BaCaTe₂ (space group R3̄m) by r2SCAN+rVV10 → volume per atom 37.3 A^3/atom
LuRh2Sb (space group Fm-3m) by DFT (r2SCAN) → net spin moment 0.00 μB per atom
KAuH₂ (space group P4/mmm) by DFT (r2SCAN) → mass per unit volume 5.65 g cm⁻³, energy relative to competing phases 8 meV per atom, atomization energy per atom 2.52 eV/atom
SiO₂ with the TON framework (T = 298 K, p = 8 bar), binary CF₄/N₂, feed y_CF₄ = 10%, p_des = 0.02 bar by VASP (rev-vdW-DF2) → working capacity 0.360 mmol/g
RhSbS (space group P2₁3) by r2SCAN+rVV10 → net spin moment 0.00 μB per atom
SnSe, doped with 10^18.2 cm⁻³ Na, grown at 310 °C with anion share 1 by VASP (PBEsol with hybrid band edges) (remark: an upper limit) → log₁₀(compensating charge density/cm⁻³) 12
vanadium (space group Im3̄m) by DFT (r2SCAN) → calculated Eg 0.00 eV; vs measured: band gap = 0 eV (a metal, no gap)
zinc-doped GaSb containing 45 mol% GaAs, with a dopant concentration of 10^17.8 cm⁻³, after growth in 10^−1 bar of hydrogen at 450 °C and anion share 0.5 followed by annealing at 450 °C by HSE (33% exact exchange) defect energies in mass action (remark: in holes, at the solubility limit) → log10 of the doping limit per cubic centimeter 19.87
BaPtIn (space group P4/nmm) by DFT (r2SCAN) → volume per atom 28.0 A^3/atom
LuOs2As2 (space group I4/mmm), (103) surface by r2SCAN+rVV10 → γ_surf 1.15 J/m²
ThGe(PO₄)₂ (space group Pc), non-spin-polarized by DFT (r2SCAN) → calculated Eg 4.39 eV
TiOBr2 (space group C2/m) by DD-r2SCANH with spin-orbit coupling → calculated Eg 2.91 eV
Ir(111) with a surface layer of Ir₃Os (T = 200 °C, strain = +2%) by VASP (RPBE) → d-band centre (εd) -2.03 eV, lowest exchange energy Eex with the second layer -0.36 eV, E_ads(CO) -1.76 eV, M-CO stretch of top-site CO 482 1/cm, ν(C–O) of atop CO 2025 1/cm
potassium bromate (space group P2₁3) by DFT (r2SCAN) → mass per unit volume 2.92 g cm⁻³, atomization energy per atom 2.79 eV/atom; vs measured: KBrO3 (rhombohedral, R3m): density = 3.32 g/cm³ (single crystal)
Ba₂CeAg₂S₅ (space group C2/m) by PET-OMat corrected by r2SCAN+rVV10, by classical dynamics (remark: an upper limit) → logarithm of the silver tracer diffusion coefficient D* (or its upper limit) in the pristine crystal at 600 K -8.33 log₁₀ of cm²/s, log₁₀ of the MD-simulated 600 K Ag ionic conductivity σ (defect-free lattice, DFT-corrected machine-learning potential, may be an upper limit) -3.95 S/cm
Pb2TeO5 (space group C2/c), (310) surface by r2SCAN+rVV10 (remark: perhaps lowered by a distortion) → γ_surf 0.68 J/m²
Si:In (N_In = 10^17.3 cm⁻³, T_growth = 800 °C) by VASP (PBEsol) (remark: an upper limit) → log₁₀(compensating charge density/cm⁻³) 12
Pd₉B (space group P1̄), Hᵢ by DFT (r2SCAN) → interstitial hydrogen binding energy 0.28 eV, effective volume of one added hydrogen atom 3.6 Å3, change in total magnetization of the cell upon insertion of one H atom -0.97 μB
Pa₃O₆Cl (space group R3̄m) by DFT (PBE) → net spin moment 0.20 μB per atom
NaAlGeO₄ (space group Pc) by DFT (r2SCAN) → calculated smallest valence-to-conduction band separation at the same k-point 4.73 eV
Ra₂Pd₂PtTl (space group Cm) by DFT (r2SCAN) → calculated Eg 0.00 eV
Mo₂TcC₃ (space group P6̄2m) by DFT (r2SCAN) → net spin moment 0.00 μB per atom
LaNiSi (space group I4₁md) by r2SCAN+rVV10 → formation energy from the elements -0.73 eV/atom
PbCu₂SiS₄ (space group Pc), non-spin-polarized by r2SCAN+rVV10 → volume per atom 20.1 A^3/atom